{"compound": "diamond (carbon)", "system": "Ni(C) defect", "method": "DD-RSH-CAM", "remark": "less sure for a partly filled d or f shell; this method missed its lab check", "E(−/2−) - E_VBM [eV]": 4.78, "E_CBM - E(−/2−) [eV]": 0.78}